{"formula": "cubic La4Mg3Zn", "sg": "Im-3m, cubic", "xc": "PBE", "density of states within about 0.4 eV of the Fermi energy [states/eV per atom]": 1.020, "Hill-averaged shear modulus GH [GPa]": 21.54, "Young's modulus (Voigt–Reuss–Hill average) [GPa]": 53.92, "highest Gamma-point phonon wavenumber of the calculated cell [cm^-1]": 202.8, "ΔE_mix vs. Pm-3m LaZn and Pm-3m LaMg [meV/atom]": 19.66, "Poisson's ratio νH in the Hill approximation": 0.252}